DFT results

Compound & Space group & Method & Result & experiment \\
\hline
CeRu2Al & Fm-3m & r²SCAN & formation enthalpy -0.47 eV per atom & - \\
MnSnTe$_5$ (manganese tin telluride) & I-4 & r2SCAN+rVV10 & formation enthalpy -0.20 eV per atom & - \\
BaMg$_2$Sb$_2$ (barium magnesium antimonide) & I4/mmm & HSEsol & computed minimum direct band gap 1.06 eV; ρ$_{calc}$ 4.77 g/cm3; formation energy with respect to competing phases 40 meV/atom & BaMg2Sb2 (Al2CaSi2 type, P-3m1): density 4.47 g/cm³ (X-ray density) \\
diamminenickel(II) iodide & C2 & r2SCAN+rVV10 & mean atomic volume 15.9 A^3/atom & - \\